At the DFT-LDA level, CoPd (space group R-3m) shows an orbital moment of the most magnetic element of 0.117 μB. According to DFT-LDA, Mn4Co3Ni (space group P4/mmm, #123) has an orbital moment of the most magnetic element of 0.015 μB, a Poisson's ratio (Hill average) of 0.298, a longitudinal speed of sound in a polycrystal of 6.452 km/s, a transverse speed of sound in a polycrystal of 3.461 km/s and an elastic Debye temperature of 519.9 K. According to r²SCAN, Pd6NiBi (space group P4/mmm) (+2% uniaxial strain along [001]) (remark: doubtful) has an orbital moment of the most magnetic element of 0.062 μB, an energy relative to the unstrained cell of 1.135 meV/atom and a uniaxial stress, positive in tension of 1.256 GPa. According to r²SCAN, MgCdCo2Ni2In2 (space group P-4m2) (at 4 GPa) (remark: doubtful) has an orbital moment of the most magnetic element of 0.072 μB. According to r²SCAN, TiCrAl6 (space group P4/mmm, #123) (remark: doubtful) has an orbital moment of the most magnetic element of -0.003 μB. According to DFT-LDA, VRhCoPd (space group Pmmm) has an orbital moment of the most magnetic element of 0.039 μB. At the GGA-PBEsol level, VMnAl2 (space group P4/mmm, #123) (-3% equibiaxial strain in (001)) shows an orbital moment of the most magnetic element of 0.019 μB, an energy relative to the unstrained cell of 10.94 meV/atom and a mean in-plane stress, positive in tension of -5.865 GPa. At the WC level, TiCrIrZn (space group F-43m, #216) (under uniaxial strain of -2% in the [001] direction) shows an orbital moment of the most magnetic element of 0.041 μB. At the GGA-PBEsol level, bcc Fe (space group Im-3m) (+1% biaxial strain in the (110) plane) shows an orbital moment of the most magnetic element of 0.045 μB, an energy relative to the unstrained cell of 2.716 meV/atom and a mean in-plane stress, positive in tension of 3.747 GPa. At the GGA-PBEsol level, MnPd2In (space group I4/mmm, #139) shows an orbital moment of the most magnetic element of 0.017 μB. According to DFT-LDA, MnCoZn2 (space group I4/mmm, #139) (at a pressure of 9 GPa) has an orbital moment of the most magnetic element of 0.029 μB. At the r²SCAN level, NbMnAl (space group P63/mmc) (on the lattice of NbMnGa) (remark: doubtful) shows an orbital moment of the most magnetic element of 0.023 μB.